Simulation summary

In2AlBP4 (Amm2) by PET-OMAD-S (machine-learned potential) (remark: without LO-TO splitting) → ω_max(Γ) 608 1/cm
In4P2AsSb (P3m1), at 4 GPa by GGA-PBEsol (remark: without LO-TO splitting) → ω_max(Γ) 335 1/cm
Ga2Al3As4P (R3m) by GGA-PBEsol (remark: without LO-TO splitting) → ω_max(Γ) 430 1/cm
In2Ga2S5Se (C2), -4.5% uniaxial deformation along [100] by GGA-PBEsol (remark: without LO-TO splitting) → ω_max(Γ) 358 1/cm
MoRu2Ni2 (I4mm) by GGA-PBEsol (remark: without LO-TO splitting) → ω_max(Γ) 254 1/cm
ZrSe2I2 (C2/m) by HSE06+D3 (remark: without LO-TO splitting) → ω_max(Γ) 333 1/cm
HfPdAgAl (F-43m) by PET-OMAD-S (machine-learned potential) (remark: without LO-TO splitting) → ω_max(Γ) 227 1/cm
MgCdZn2S4 (I-42m), +1.5% uniaxial deformation along [110] by GGA-PBEsol (remark: without LO-TO splitting) → ω_max(Γ) 365 1/cm
CsRb2NbSe3Te (Cm), +1% uniaxial deformation along [010] by HSE (remark: without LO-TO splitting) → ω_max(Γ) 323 1/cm
Y2ZnCo3 (R-3m) by GGA-PBEsol (remark: without LO-TO splitting) → ω_max(Γ) 271 1/cm
Co2ZnGe2 (P-3m1) by HSE (remark: without LO-TO splitting) → ω_max(Γ) 304 1/cm
Ni6SiAs (P4/mmm) by HISS (remark: without LO-TO splitting) → ω_max(Γ) 334 1/cm
CsLiSe (P42/mmc) by HSE (remark: without LO-TO splitting) → ω_max(Γ) 174 1/cm
Ti4RhAu3 (I4/mmm) by r²SCAN (remark: without LO-TO splitting) → ω_max(Γ) 276 1/cm
Mn2FeGa (F-43m), biaxial ε_∥ = -1%, (001) plane by PET-OMat-S (machine-learned potential) (remark: without LO-TO splitting) → ω_max(Γ) 270 1/cm
Au2PdZn (P4/mmm) by LDA (remark: without LO-TO splitting) → ω_max(Γ) 198 1/cm